Simulation summary

Calculations on CoPbO₆At [P312, #149] with PBEsol yield a Voigt–Reuss–Hill shear modulus of 39.97 GPa, a Young's modulus (Voigt–Reuss–Hill average) of 104.1 GPa, a stiffness matrix element C11 of 206.4 GPa, a stiffness matrix element C12 of 105.8 GPa, a stiffness matrix element C13 of 60.90 GPa and a stiffness matrix element C33 of 72.07 GPa.